Simulation summary

Formula & Space group & Case & Method & Result \\
\hline
V3As2O9 & P4bm & at a temperature of 600 K & r2SCAN+U+rVV10 & κL,a 4.4 W m⁻¹ K⁻¹; lattice thermal conductivity κl in the b direction 4.4 W m⁻¹ K⁻¹; κ_lat (c axis) 2.2 W m⁻¹ K⁻¹ \\
MgHgTe2 & P-4m2 & at a temperature of 300 K & r2SCAN+rVV10 & phonon thermal conductivity (κph) 1.2 W m⁻¹ K⁻¹; lattice thermal conductivity κ_pure of isotopically pure material 1.2 W m⁻¹ K⁻¹; κL at 100 nm grain size 0.86 W m⁻¹ K⁻¹; lattice thermal diffusivity αL 1.0 mm²/s; CV 1.17 MJ/(m³ K); Cv-weighted anharmonic phonon linewidth as % of frequency 4.6 \\
BaLa2Sc2O7 & P42/mnm & at 600 K & r²SCAN & κL,a 2.1 W m⁻¹ K⁻¹; lattice thermal conductivity κl in the b direction 2.1 W m⁻¹ K⁻¹; κ_lat (c axis) 2.1 W m⁻¹ K⁻¹ \\
ZnInGeAs3 & Cm & at a temperature of 300 K & r2SCAN+rVV10 & phonon thermal conductivity (κph) 14 W m⁻¹ K⁻¹; lattice thermal conductivity κ_pure of isotopically pure material 14 W m⁻¹ K⁻¹; κL at 100 nm grain size 5.8 W m⁻¹ K⁻¹; lattice thermal diffusivity αL 8.6 mm²/s; CV 1.61 MJ/(m³ K); Cv-weighted anharmonic phonon linewidth as % of frequency 0.99 \\